DFT results

* NpAsS [P4/nmm]: SOGGA calculated energy gap 0.00 eV
* triclinic Cd₃STe₂ [P1], Cl-for-Te substitution (site 2 of 4), 1 in every 8 substituted: optB88-vdW (remark: doubtful: it includes the strain energy of another functional's geometry) energy of substitution -0.75 eV
* rhombohedral Ti₂SnN [R3m]: LDA mean density of states in a window of roughly ±0.2 eV centred on EF 0.617 states/eV per atom, mean Fermi velocity ⟨vF⟩ 3.601 10⁵ m/s
* rhombohedral Ir₃Co₄ [R-3m], (11-20) slab, d_slab = 5.2 Å: r²SCAN γ_surf 2.62 J m-2
* monoclinic Ba₂CaGa₂P₄ [C2/m]: PET-OMat-S+D3(BJ) (machine-learned potential) volume 24.4 Å^3/atom
* orthorhombic Rb₃AuSn₄ [Pmmn], (100) slab, d_slab = 10.6 Å: HSE06 CBM depth below vacuum 2.75 eV
* tetragonal Ti₂Rh [I4/mmm], (001) slab, d_slab = 4.8 Å: HSEsol calculated energy gap 0.00 eV; vs observed: bulk Ti2Rh (phase not stated): band gap 0 eV (a metal, no gap)
* orthorhombic cuprous oxide [Cmcm], (100) slab, d_slab = 7.4 Å: HSE12s (remark: doubtful: it includes the strain energy of another functional's geometry) γ_surf 0.54 J m-2
* monoclinic gold(I) iodide [C2/m], nanosheet, 2 ML: sX-LDA calculated energy gap 2.54 eV
* orthorhombic Nb₅B₂As [Fmmm], neutral B-on-As antisite, periodic cell with 32 atoms: r²SCAN mean radial shift ⟨Δr⟩ of the defect's first neighbours (negative if inward) -0.061 Å, largest host-atom relaxation distance 0.080 Å
* tetragonal FeZn₂ [I4₁/amd]: HSE06 mean density of states in a window of roughly ±0.4 eV centred on EF 0.207 states/eV per atom, spin polarisation in the vicinity of the Fermi level 1.13 %, maximum spin magnetic moment on a single atom 3.032 μB
* hexagonal Y₆RuGa₂ [P-62m]: SevenNet-l3i5 (machine-learned potential) enthalpy of formation -0.48 eV atom⁻¹
* trigonal TaWSe₂Te₂ [P3m1], S-for-Se substitution (site 2 of 4), 1 in every 12 substituted: r2SCAN+rVV10+SOC (remark: doubtful: it includes the strain energy of another functional's geometry) energy of substitution -0.47 eV
* double perovskite Ca₂FeSbO₆, neutral Fe vacancy, relative to the pure elements, supercell of 40 atoms: HSE06 (remark: not the ground state) E_form 9.74 eV
* monoclinic MnFe₄Pt₃Ni₂ [C2/m]: AM05 mean density of states in a window of roughly ±0.4 eV centred on EF 0.904 states/eV per atom, spin polarisation in the vicinity of the Fermi level -35.85 %, maximum spin magnetic moment on a single atom 3.274 μB
* Tl2SeCl2Br4 [I4/m], neutral Se vacancy, 36-atom cell: HSE06 (remark: doubtful: the cell's symmetry or starting geometry may have kept it from a lower structure) calculated maximum bandgap in the neighbourhood of the Fermi energy 1.403 eV, calculated gap between the highest occupied and lowest unoccupied levels 1.403 eV